First-principles data

optB86b-vdW gives the (010) surface of Cd2HgTe3 [Imm2] (20.7-Å-thick slab) an electron affinity (EA) of 4.6 eV.
HSE06+SOC gives Cu substituting for Ca (site 2 of 2) in two-layer pseudowollastonite (CaSiO3) [C2/c] (1 in 6) a theoretical E_LUMO − E_HOMO of 3.836 eV, a net spin magnetic moment per cell of 0.995 μB, a highest spin moment of any atom of 0.772 μB and a magnitude of the largest atomic orbital magnetic moment of 0.101 μB.